{"formula": "monoclinic Au5MoP4", "sg": "P2_1/m", "xc": "r²SCAN+rVV10", "mean atomic volume [Å^3/atom]": 18.4}
{"formula": "orthorhombic Cu3Sr", "sg": "Cmcm", "xc": "r²SCAN", "mean atomic volume [Å^3/atom]": 19.1}
{"formula": "rhombohedral IrFeNa2O6", "sg": "R3", "xc": "r²SCAN+U", "mean atomic volume [Å^3/atom]": 12.2}
{"formula": "Cr2Ge3O9", "sg": "C2/c", "xc": "HSE", "computed smallest direct gap [eV]": 4.35, "computed electronic band gap Eg with SOC included [eV]": 4.35}
{"formula": "hexagonal Al2Mn3VC2", "sg": "P6_3/mmc", "xc": "GGA-PBEsol", "density ρ [g/cm³]": 5.71, "energy relative to the most stable decomposition products [meV per atom]": 36, "N(EF) [per eV per atom]": 0.70}
{"formula": "monoclinic SiCO4", "sg": "C2", "xc": "r²SCAN+rVV10", "computed smallest direct gap [eV]": 6.46}
{"formula": "orthorhombic Ga4ScN5", "sg": "Cmc2_1", "xc": "r²SCAN", "mean atomic volume [Å^3/atom]": 11.9}
{"formula": "monoclinic NbAg2SbO6", "sg": "C2/m", "xc": "SCAN", "density ρ [g/cm³]": 6.19}
{"formula": "LaAu2O", "sg": "P4/nmm", "xc": "r²SCAN", "remark": "the magnetic order is undecided", "site magnetic moment (max.) [Bohr magnetons]": 0.06, "Js [T]": 0.05, "abs(P(EF)) [%]": 15}
{"formula": "tetragonal Pt2IrFeMnLi", "sg": "P4/mmm", "xc": "r²SCAN", "bulk modulus [GPa]": 139}
{"formula": "orthorhombic MoSnN", "sg": "Pnma", "xc": "r²SCAN+rVV10", "mean atomic volume [Å^3/atom]": 15.2}
{"formula": "LiNi5CoO8", "sg": "Immm", "xc": "r²SCAN+U", "ΔEf [eV per atom]": -1.28}
{"formula": "CsAlTe2", "sg": "C2/c", "xc": "r²SCAN+rVV10", "ΔEf [eV per atom]": -1.00}
{"formula": "cubic NiCoMg4", "sg": "F-43m", "xc": "r²SCAN", "shear modulus μ [GPa]": 26, "Young's modulus [GPa]": 69}
{"formula": "Sc2Te2S", "sg": "Ibca", "xc": "r²SCAN+rVV10", "mean atomic volume [Å^3/atom]": 27.4}
{"formula": "monoclinic boron (B)", "sg": "C2", "case": "ISPIN = 1", "xc": "r²SCAN", "shear modulus μ [GPa]": 163, "Young's modulus [GPa]": 386, "measured": "B (amorphous): Young's modulus 441 GPa; B (β-rhombohedral (R-105), R-3m): shear modulus 203 GPa (sound velocity)"}